LAK predicts that Ca₂AsH (space group P-3m1, trigonal) has a CBM effective mass of 0.69 m₀.
PBEsol+D3 predicts that Cd₃Te₂Cl₂ (space group I2₁3, cubic) has a CBM effective mass of 0.17 m₀.
HSE06 gives LaRuBiO6 (space group P312) (remark: doubtful) a CBM effective mass of 3.89 m₀.
LDA gives Tl2MgF4 (space group I4/mmm) a CBM effective mass of 0.39 m₀.
HSE06 predicts that MgHgZn₂Te₄ (magnesium mercury zinc telluride) (space group I-42m, tetragonal) has a CBM effective mass of 0.12 m₀.
LDA gives Cd₃Zn₂Te₅ (cadmium zinc telluride) (space group Imm2, orthorhombic) a CBM effective mass of 0.07 m₀.
r²SCAN+rVV10 gives NiSc₂S₄ (nickel scandium sulfide) (space group C2/m, monoclinic) (remark: not the ground state; doubtful) a CBM effective mass of 5.49 m₀.
AM05 predicts that CsB₃S₅ (space group P1, triclinic) has a CBM effective mass of 1.16 m₀.